Calculated properties

GaBa2GeP [P2_1/m]; HSE06; computed band gap 0.4 eV
TiNa2P2 [Ibam]; HSE06; computed band gap 0.9 eV